According to ωB97X-D3(BJ), the transition state for the gas-phase ligand-exchange reaction RuCl4 + SiH2I2 → RuCl3I + SiH2ClI (reaction path with 2S+1 = 1) has a length of the breaking Ru–Cl bond of 2.23 Å, a bond order (Mayer) of the Ru–Cl bond undergoing cleavage of 0.79, a length of the breaking Si–I bond of 2.71 Å, a bond order (Mayer) of the Si–I bond undergoing cleavage of 0.69, a r_Ru–I (forming bond) of 2.67 Å and a Mayer's bond order for the nascent ruthenium-iodine bond of 0.71.